First-principles data

- InLiO (space group P4/mmm), (110) surface, 8.3 Å film: PBE computed band gap 0.00 eV
- tetragonal HfO8PbSiZr (space group I-4m2): PBEsol computed band gap 2.18 eV